First-principles data

According to RPBE//r²SCAN+rVV10, the removal of one surface atom as PH3(g) on H adsorbed on clean InP(110), coverage 8.2 nm⁻² (1.47 nm² surface cell) (remark: not checked against measurements; an upper bound) has a lowest-energy removal cost among the sites examined, any ligands taken off the surface of 0.50 eV.
According to RPBE//r²SCAN+rVV10, the removal of one surface atom as RuO2Cl2(g) on (0001) surface of ruthenium with a quarter monolayer of oxygen in a (2×2) array of hcp hollows, following uptake of 4.0 chlorine atoms per square nanometer (1.01 nm² surface cell) (remark: not checked against measurements; a rebuilt layer, which a real surface needn't reach; an upper bound) has a lowest-energy removal cost among the sites examined, any ligands taken off the surface of 5.87 eV.
At the rev-vdW-DF2//r²SCAN+rVV10 level, the removal of one surface atom as Cu(g) on Cu(111) + 1.5 S/nm² (adsorbed on the bare surface) (0.66 nm² surface cell) (remark: not checked against measurements; an upper bound) shows a lowest-energy removal cost among the sites examined, any ligands taken off the surface of 4.09 eV.
At the RPBE//r²SCAN+rVV10 level, the removal of one surface atom as AlF(g) on Al(110) + 8.9 F/nm² (adsorbed on the bare surface) (0.90 nm² surface cell) (remark: not checked against measurements; a rebuilt layer, which a real surface needn't reach; an upper bound) shows a lowest-energy removal cost among the sites examined, any ligands taken off the surface of 2.04 eV.
At the HSE06//r²SCAN+rVV10 level, the removal of one surface atom as SiHCl2(g) on Si(110) with a full top-site H termination (one H per top Si atom) after adsorbing 2.4 HCl per nm² (1.25 nm² surface cell) (remark: not checked against measurements; a rebuilt layer, which a real surface needn't reach; an upper bound) shows a lowest-energy removal cost among the sites examined, any ligands taken off the surface of 3.03 eV.
According to RPBE//r²SCAN+rVV10, the removal of one surface atom as HfBr4(g) on surface of amorphous HfO2, initially clean, with HBr adsorbed at an areal density of 10.0 nm⁻² (1.20 nm² surface cell) (remark: not checked against measurements; a rebuilt layer, which a real surface needn't reach; an upper bound; one patch of a glass that a learned potential made) has a lowest-energy removal cost among the sites examined, any ligands taken off the surface of -0.12 eV.
According to r²SCAN+rVV10, the removal of one surface atom as SiCl4(g) on initially bare β-Si3N4(10-10) surface after substitution of 3 Cl for each of 2.3 N atoms per nm² (1.32 nm² surface cell) (remark: not checked against measurements; a rebuilt layer, which a real surface needn't reach; an upper bound) has a lowest-energy removal cost among the sites examined, any ligands taken off the surface of 7.84 eV.
At the HSE06//r²SCAN+rVV10 level, the removal of one surface atom as AlF3(g) on (0001) surface of AlN, three quarters of its topmost aluminum atoms capped by NH2 and the remainder by NH3, after exchanging 9.0 NH2 per square nanometer for fluorine (1.00 nm² surface cell) (remark: not checked against measurements; an upper bound; the polar slab has an unscreened field) shows a lowest-energy removal cost among the sites examined, any ligands taken off the surface of 7.01 eV.
At the rev-vdW-DF2//r²SCAN+rVV10 level, the removal of one surface atom as ZnCl2(g) on initially bare amorphous InGaZnO4, after adsorbing 7.7 HCl per nm² (1.16 nm² cell) (remark: not checked against measurements; a rebuilt layer, which a real surface needn't reach; an upper bound; one patch of a glass that a learned potential made) shows a lowest-energy removal cost among the sites examined, any ligands taken off the surface of 1.80 eV.
At the RPBE//r²SCAN+rVV10 level, the removal of one surface atom as Ni(g) on initially bare NiAl(110), after adsorbing 17.3 H per nm² (0.92 nm² cell) (remark: not checked against measurements; an upper bound) shows a lowest-energy removal cost among the sites examined, any ligands taken off the surface of 4.82 eV.
At the rev-vdW-DF2//r²SCAN+rVV10 level, the removal of one surface atom as GaF3(g) on reconstructed clean β-Ga2O3(010) surface after replacement of 7.3 O atoms per nm² with 2 F each (1.37 nm² surface cell) (remark: not checked against measurements; a rebuilt layer, which a real surface needn't reach; an upper bound) shows a lowest-energy removal cost among the sites examined, any ligands taken off the surface of 3.95 eV.
According to HSE06//r²SCAN+rVV10, the removal of one surface atom as YCl3(g) on initially clean bixbyite Y2O3(111) with 4.6 O atoms per nm² each replaced by 2 Cl (1.94 nm² surface cell) (remark: not checked against measurements; a rebuilt layer, which a real surface needn't reach; an upper bound) has a lowest-energy removal cost among the sites examined, any ligands taken off the surface of 3.03 eV.
According to rev-vdW-DF2//r²SCAN+rVV10, the removal of one surface atom as GeBr2(g) on originally adsorbate-free Ge(100) with buckled dimer rows in p(2×2) order, with 4.7 HBr nm⁻² added by adsorption (1.28 nm² surface cell) (remark: not checked against measurements; a rebuilt layer, which a real surface needn't reach; an upper bound) has a lowest-energy removal cost among the sites examined, any ligands taken off the surface of 1.86 eV.
At the RPBE//r²SCAN+rVV10 level, the removal of one surface atom as H2O(g) on F-containing amorphous SiO2 (restructured, HF uptake of 2.8 molecules nm⁻²) (1.45 nm² surface cell) (remark: not checked against measurements; a rebuilt layer, which a real surface needn't reach; an upper bound; one patch of a glass that a learned potential made) shows a lowest-energy removal cost among the sites examined, any ligands taken off the surface of 0.19 eV.
At the r²SCAN+rVV10 level, the removal of one surface atom as SiH(g) on slab of Si0.5Ge0.5(100)-(2×1) with each dimer atom's dangling bond saturated by one H and a further 1.6 O atoms adsorbed per nm² (1.23 nm² surface cell) (remark: not checked against measurements; a rebuilt layer, which a real surface needn't reach; an upper bound; one random arrangement of the alloy) shows a lowest-energy removal cost among the sites examined, any ligands taken off the surface of 5.65 eV.
At the HSE06//r²SCAN+rVV10 level, the removal of one surface atom as H2O(g) on hydroxylated (111) face of MgO carrying 13.1 bridge-bonded OH groups per square nanometer, onto which 2.2 HF per square nanometer have been adsorbed (0.92 nm² surface cell) (remark: not checked against measurements; a rebuilt layer, which a real surface needn't reach; an upper bound) shows a lowest-energy removal cost among the sites examined, any ligands taken off the surface of 0.46 eV.
According to HSE06//r²SCAN+rVV10, the removal of one surface atom as H2O(g) on HCl-modified α-Al2O3(0001) (10.2 molecules/nm² adsorbed on the bare surface) (1.37 nm² surface cell) (remark: not checked against measurements; a rebuilt layer, which a real surface needn't reach; an upper bound) has a lowest-energy removal cost among the sites examined, any ligands taken off the surface of 1.53 eV.
According to RPBE//r²SCAN+rVV10, the removal of one surface atom as CF(g) on F-covered diamond(100) at 15.8 F atoms/nm², starting from the clean (2×1) symmetric-dimer surface (1.01 nm² surface cell) (remark: not checked against measurements; an upper bound; r2SCAN+rVV10's magnetism here may be an artefact) has a lowest-energy removal cost among the sites examined, any ligands taken off the surface of 7.43 eV.
At the rev-vdW-DF2//r²SCAN+rVV10 level, the removal of one surface atom as ZrBr4(g) on (-111) surface of monoclinic ZrO2, bare at first, then loaded with 5.3 HBr per nm² (1.33 nm² surface cell) (remark: not checked against measurements; a rebuilt layer, which a real surface needn't reach; an upper bound) shows a lowest-energy removal cost among the sites examined, any ligands taken off the surface of 6.17 eV.
At the r²SCAN+rVV10 level, the removal of one surface atom as LaBr3(g) on rearranged hydroxyl-terminated (OH) hexagonal La2O3(0001) slab in which Br atoms replace 10.0 OH groups per nm² (1.20 nm² surface cell) (remark: not checked against measurements; a rebuilt layer, which a real surface needn't reach; an upper bound) shows a lowest-energy removal cost among the sites examined, any ligands taken off the surface of 4.34 eV.